Simulation summary

MgCN2 (R-3m), -0.8% uniaxial strain along [11-20] | r2SCAN | elastic strain energy: 0.384 meV/atom | axial stress under uniaxial loading (tensile positive): -1.083 GPa
orthorhombic TaNb5As2P4 (Imm2), ε_biax = -1% in the (001) plane | r2SCAN | elastic strain energy: 3.943 meV/atom | ⟨σ∥⟩ (tension positive): -3.841 GPa
monoclinic Ge2STe (Cm), (100)-plane biaxial strain: +1.5%, cell clamped out of plane | LDA | elastic strain energy: 4.192 meV/atom | ⟨σ∥⟩ (tension positive): 2.018 GPa
ThTeF2 (Pmmn), -0.8% uniaxial strain along [001] | OFR2 | elastic strain energy: 0.346 meV/atom | axial stress under uniaxial loading (tensile positive): -0.635 GPa
cubic Hf-Au-In compound HfAuIn (F-43m), ε_biax = +2% in the (001) plane | MS0 | elastic strain energy: 10.09 meV/atom | ⟨σ∥⟩ (tension positive): 3.722 GPa
rhombohedral GeSiC2 (R3m), +1.2% [1-100]/[0001] shear strain | mBEEF | elastic strain energy: -0.281 meV/atom | shear stress τ: 1.029 GPa
Sc3GaN4 (Cmmm), -1.5% biaxial strain in the (010) plane | PET-OMAD-S (machine-learned potential) | elastic strain energy: 6.298 meV/atom | ⟨σ∥⟩ (tension positive): -6.533 GPa
In2SnS (I-42d), +1.5% biaxial strain in the (001) plane, other dimensions held | PET-OMat-S (machine-learned potential) | elastic strain energy: 3.325 meV/atom | ⟨σ∥⟩ (tension positive): 1.076 GPa
L12 TiPd3, uniaxial strain ∥ [111]: +3% | AM05 | elastic strain energy: 12.09 meV/atom | axial stress under uniaxial loading (tensile positive): 8.742 GPa
tetragonal barium platinum oxide Ba3PtO4 (I4/mmm), (001)-plane biaxial strain: +1%, cell clamped out of plane | PBEsol | elastic strain energy: 3.619 meV/atom | ⟨σ∥⟩ (tension positive): 3.201 GPa
3R-CuAlO2, ε = +1.6% along [11-20], all other strain components zero | AM05 | elastic strain energy: 2.370 meV/atom | axial stress under uniaxial loading (tensile positive): 4.694 GPa
orthorhombic potassium lithium oxide KLiO (Cmce), +1.5% [100]/[010] shear strain | LDA | elastic strain energy: -0.080 meV/atom | shear stress τ: -0.033 GPa